Simulation summary

ordered Ga0.875Al0.125As (#216), Si_As center, an ordered alloy, on the 16e site with 4 Ga neighbours at a mean 2.46 Å
functional: r2SCAN with HSE06 band edges
remark: this method missed its lab check
q_max (stable charge states): 0.00 e
lowest stable charge state: -1 e

luzonite Ga0.75Al0.25As (#215), Ti_Ga center, an ordered alloy
functional: r2SCAN with HSE06 band edges
remark: this method missed its lab check
q_max (stable charge states): 1 e
lowest stable charge state: -1 e

YAG (Y3Al5O12) (Ia-3d), Ir on Al's site, on the 16a site with 6 O neighbours at a mean 1.92 Å
functional: DD-RSH-CAM
remark: a further charge may be stable; the carriers may be the host's own; a charge may not be stable
q_max (stable charge states): 3 e
lowest stable charge state: -4 e

trigonal yttrium oxyfluoride, Co_Y center
functional: DD-RSH-CAM
remark: the carriers may be the host's own; a charge may not be stable; a further charge may be stable; this method missed its lab check
q_max (stable charge states): 3 e
lowest stable charge state: -4 e

calcium fluoride (#225), Ga_Ca center
functional: DD-RSH-CAM
remark: a further charge may be stable; this method missed its lab check
q_max (stable charge states): 1 e
lowest stable charge state: -5 e

hafnium silicate (#141), Sr_Hf center
functional: r2SCAN with HSE06 band edges
remark: a further charge may be stable
q_max (stable charge states): 0.00 e
lowest stable charge state: -2 e

tellurantimony (antimony telluride), P_i center
functional: HSE06
remark: a lower state may be missing; a charge may not be stable; this method missed its lab check
q_max (stable charge states): 1 e

ordered In0.25Al0.75As (#215), Ti_i center, an ordered alloy
functional: HSE06
remark: a lower state may be missing; a charge may not be stable; a further charge may be stable; this method missed its lab check
q_max (stable charge states): 3 e

MgZn3Se4 (P-43m), Fe on Zn's site, an ordered alloy
functional: r2SCAN with HSE06 band edges
remark: this method missed its lab check
q_max (stable charge states): 1 e
lowest stable charge state: 0.00 e

MgZnSe2 (P-4m2), K on Zn's site, an ordered alloy
functional: r2SCAN+rVV10 with HSE06 band edges
remark: a further charge may be stable; this method missed its lab check
q_max (stable charge states): 0.00 e
lowest stable charge state: -1 e

alpha-As2Te3 (C2/m), interstitial Pd
functional: r2SCAN+rVV10 with HSE06 band edges
remark: a lower state may be missing; a further charge may be stable; a charge may not be stable; this method missed its lab check
q_max (stable charge states): 2 e
lowest stable charge state: 0.00 e

orthorhombic perovskite lead zirconate (#55), Cr_Zr center
functional: HSE06
remark: a charge may not be stable; a further charge may be stable; this method missed its lab check
q_max (stable charge states): 2 e
lowest stable charge state: -4 e

ordered Ga0.5Al0.5Sb (#115), Ta_i center, an ordered alloy
functional: r2SCAN+rVV10 with HSE06 band edges
remark: a lower state may be missing
q_max (stable charge states): 2 e
lowest stable charge state: 0.00 e

zinc-blende ZnS (#216), B_i center
functional: r2SCAN with HSE06 band edges
remark: a lower state may be missing; a further charge may be stable
q_max (stable charge states): 3 e
lowest stable charge state: -1 e

zinc-blende CdTe (F-43m), interstitial F
functional: DD-RSH-CAM
remark: a lower state may be missing; this method missed its lab check
q_max (stable charge states): 1 e
lowest stable charge state: -1 e

ordered Mg0.5Zn0.5O (#26), Li_Mg center, an ordered alloy
functional: HSE06
remark: a lower state may be missing; a further charge may be stable; not checked against measurements
q_max (stable charge states): 1 e
lowest stable charge state: -1 e